Calculations on ordered Zn0.5Cd0.5Se (P-4m2, No. 115) with MACE-MPA-0+D3(BJ) (machine-learned potential) (remark: doubtful: the cell and its end members may not have kept one structure) yield a ΔH_mix relative to ZnSe (P4/nmm) and CdSe (P4/nmm) of 52.25 meV/atom.